First-principles data

orthorhombic AgHgIS (Pmma, no. 51)
functional: r2SCAN+rVV10
⟨V_Bader⟩(Ag): 23.0 Å^3
⟨V_Bader⟩(Hg): 24.1 Å^3
⟨V_Bader⟩(S): 25.0 Å^3
⟨V_Bader⟩(I): 42.1 Å^3